Simulation summary

Carbon at an interstitial site in zinc-blende Ge₀.₅Si₀.₅ was studied in r²SCAN, where its nearest-neighbour C–Si distance, charge state +1 equals 1.82 Å, its nearest-neighbour C–Si distance, charge state 0 equals 1.77 Å and its nearest-neighbour C–Si distance, charge state -1 equals 1.77 Å.

Within DD-RSH-CAM, carbon at an interstitial site in B20 ruthenium monosilicide is found to have a nearest-neighbour C–Si distance, charge state +2 of 1.98 Å and a nearest-neighbour C–Si distance, charge state 0 of 1.78 Å.